First-principles data

[DFT-r2SCAN] MnFePd2Ni4 [Pmm2], Ag substituting for Pd (next to 2 Fe, 2 Mn, 6 Ni and 2 Pd), 1 in 8: density of states within about 0.4 eV of the Fermi energy = 0.544 states/eV per atom, spin polarisation near the Fermi level = -49.42 %, total magnetic moment per cell = 41.82 μB, maximum local spin moment = 3.798 μB